DFT results

orthorhombic C5H3Br2N (Fmm2) was studied in optB88-vdW (remark: doubtful), where its CBM effective mass equals 2.45 m0.

Within PBEsol, rhombohedral ordered AlAs0.25Sb0.75 (R3m) is found to have a CBM effective mass of 0.10 m0.

Within GLLB-SC, Pb2Mg2SSe3 (P4mm) (+3% biaxial strain in the (110) plane) (remark: doubtful) is found to have a CBM effective mass of 0.43 m0.

Within r²SCAN+D3(BJ), triclinic C4H4Br2 (P-1) is found to have a CBM effective mass of 1.32 m0.

Within PBEsol, Cs2PtI6 (Fm-3m) (-0.75% biaxial strain in the (111) plane) is found to have a CBM effective mass of 0.31 m0.

Within r²SCAN, monoclinic K3MgZn2Sb3O12 (C2) is found to have a CBM effective mass of 0.51 m0.

monoclinic silicon(IV) fluoride (SiF4) (C2/c) was studied in vdW-DF-C09, where its CBM effective mass equals 0.65 m0.

Within r²SCAN, cubic LiTiIrSn (F-43m) is found to have a CBM effective mass of 0.89 m0.

SrRhO6Br (P312) was studied in PBEsol (remark: doubtful), where its CBM effective mass equals 1.94 m0.

Within PBEsol, tetragonal AgAlTiSe4 (I-4) (lattice parameters set to AgAlSnSe4 values) is found to have a CBM effective mass of 0.96 m0.

Within LDA, rhombohedral CH6BF4N3 (R3m) is found to have a CBM effective mass of 0.85 m0.

3R delafossite YCuO2 was studied in OFR2 (remark: doubtful), where its CBM effective mass equals 0.73 m0.

Within PBEsol+U, Hf2SiGeO8 (I-4m2) is found to have a CBM effective mass of 0.55 m0.

Within vdW-DF-C09, rhombohedral aluminium hydride (AlH3) (R-3c) (pressurized to 5 GPa) is found to have a CBM effective mass of 0.34 m0.

orthorhombic Rb4F3Br (Pmmm) was studied in vdW-DF-cx, where its CBM effective mass equals 0.45 m0.

monoclinic BaZrTi2O7 (C2) was studied in r²SCAN, where its CBM effective mass equals 2.12 m0.